Computed values

| Crystal | Symmetry | System | Method | Remark | Isotropic ²⁷Al hyperfine coupling a [MHz] | Axial ²⁷Al hyperfine coupling b (A∥ = a + 2b) [MHz] |
|---|---|---|---|---|---|---|
| θ-Al2O3 | C2/m | vacancy of Al next to interstitial H, charge +1, spin 3/2, on the Al site with 4 O at a mean 1.77 Å, about Cs symmetry, nucleus: Al with 6 O at 1.84 to 1.96 Å, part of the defect, 3.49 Å from the atom with the most spin | HSE06 | the isotropic part lacks core polarization | -20.3 | 0.41 |
| wurtzite AlN | No. 186 | yttrium-nitrogen pair (Y_Al–N_i), charge +1, spin 1, about C1 symmetry, nucleus: Al with 5 N at 1.85 to 2.30 Å, 2.3 Å from the atom with the most spin | DD-PBE0 on HSE06 geometries | the isotropic part lacks core polarization | 4.72 | 2.27 |